Calculated properties

Q: What does r²SCAN+rVV10 give for Pb₂Rb₃S₆U (C2/m)?
A: The formation energy is -1.34 eV atom⁻¹.